Task: estimate the Stillinger-Weber (force field) result for tetragonal ordered Cd0.8Hg0.2Se (I-4).
Answer: single-crystal elastic constant C44 32.96 GPa, Poisson's ratio (Hill) 0.273, longitudinal wave velocity of the polycrystalline aggregate 3.817 km/s, transverse elastic wave velocity in the polycrystal 2.133 km/s and Debye temperature from elastic constants 233.4 K